* Mn$_4$AlC$_2$As in P-6m2, spin-unpolarized: PBEsol V/N 10.6 Å^3/atom